Task: estimate the BEEF-vdW result for Zr3Ca2O8 (Pm) (compare: mixture).
Answer: E_f (BEEF-vdW) -3.335 eV per atom, standard deviation σ_BEEF of the formation energy E_f 0.315 eV per atom, ensemble error estimate for the energy with respect to the mixture of competing phases 6 meV atom⁻¹ and share of ensemble functionals that energetically favor it over the mixture of competing phases 0.0 %